Simulation summary

MgFe2 (P63/mmc, no. 194), neutral magnesium-site vacancy, supercell of 36 atoms
functional: PBEsol+DMFT
largest lasting moment of a d shell in the paramagnet: 1.938 μB
largest instantaneous moment of a d shell: 2.412 μB